First-principles data

| crystal | symmetry | system | theory | remark | result |
|---|---|---|---|---|---|
| zinc-blende Ge₀.₅Si₀.₅ | - | gold interstitial (Auᵢ), ordered model, q = +1, n_def = 1×10²⁰ cm⁻³, without phonon-carrier scattering | PBEsol (partly with r2SCAN force constants) + T-matrix and Boltzmann transport | the same calculation in r2SCAN missed its lab check on dopants that give free carriers; the real, disordered material conducts heat much less well; rough, as an atom is too loosely held to be harmonic | mean phonon-defect scattering rate from the force-constant change alone (0.5 THz) 0.013 ns⁻¹; mean phonon-defect scattering rate from the force-constant change alone (1 THz) 0.25 ns⁻¹; mean phonon-defect scattering rate from the force-constant change alone (1.5 THz) 2.2 ns⁻¹; mean phonon-defect scattering rate from the force-constant change alone (2 THz) 74 ns⁻¹; mean phonon-defect scattering rate from the force-constant change alone (3 THz) 86 ns⁻¹; mean phonon-defect scattering rate from the force-constant change alone (4 THz) 95 ns⁻¹ |
| zinc-blende gallium monoarsenide | - | nickel-for-gallium substitution (Ni(Ga)), neutral charge state, spin moment 3 μ_B, defect density 1×10²⁰ cm⁻³ | PBEsol (partly with r2SCAN force constants) + T-matrix and Boltzmann transport | the same calculation in r2SCAN missed its lab check; leaves out scattering by the defect's spin or reorientation; from a small supercell, whose images affect the defect strongly; sensitive to a small gap between the defect's levels | mean phonon-defect scattering rate from the force-constant change alone (0.5 THz) 0.041 ns⁻¹; mean phonon-defect scattering rate from the force-constant change alone (1 THz) 0.76 ns⁻¹; mean phonon-defect scattering rate from the force-constant change alone (1.5 THz) 4.7 ns⁻¹; mean phonon-defect scattering rate from the force-constant change alone (2 THz) 17 ns⁻¹; mean phonon-defect scattering rate from the force-constant change alone (3 THz) 33 ns⁻¹; mean phonon-defect scattering rate from the force-constant change alone (4 THz) 6.5 ns⁻¹ |
| 3C-carborundum | F4̄3m, no. 216 | gallium-for-carbon substitution (Ga(C)), defect conc. 1E20/cm3, q = +1, 2 unpaired e⁻, excl. free-carrier scattering | HSE06 (partly with r2SCAN force constants) + T-matrix and Boltzmann transport | the same calculation in r2SCAN missed its lab check on dopants that give free carriers; the defect's scattering is probably a little low; leaves out scattering by the defect's spin or reorientation; rough, as its electronic state depends on the k-points | mean phonon-defect scattering rate from the force-constant change alone (2 THz) 0.88 ns⁻¹; mean phonon-defect scattering rate from the force-constant change alone (3 THz) 6.1 ns⁻¹; mean phonon-defect scattering rate from the force-constant change alone (4 THz) 33 ns⁻¹; mean phonon-defect scattering rate from the force-constant change alone (6 THz) 300 ns⁻¹; mean phonon-defect scattering rate from the force-constant change alone (8 THz) 250 ns⁻¹; mean phonon-defect scattering rate from the force-constant change alone (12 THz) 130 ns⁻¹ |
| IGZO | R3m, no. 160 | rhenium-for-indium substitution (Re(In)), ordered approximant, q = +1 defect with 3 unpaired e⁻, 1E20 defects/cc, free-carrier scattering not included | r2SCAN + T-matrix and Boltzmann transport | this method missed its lab check on dopants that give free carriers; the defect's scattering is probably a little low; leaves out scattering by the defect's spin or reorientation; the real, disordered material conducts heat much less well | mean phonon-defect scattering rate from the force-constant change alone (0.5 THz) 0.0037 ns⁻¹; mean phonon-defect scattering rate from the force-constant change alone (1 THz) 0.056 ns⁻¹; mean phonon-defect scattering rate from the force-constant change alone (1.5 THz) 0.33 ns⁻¹; mean phonon-defect scattering rate from the force-constant change alone (2 THz) 1.5 ns⁻¹; mean phonon-defect scattering rate from the force-constant change alone (3 THz) 37 ns⁻¹; mean phonon-defect scattering rate from the force-constant change alone (4 THz) 20 ns⁻¹ |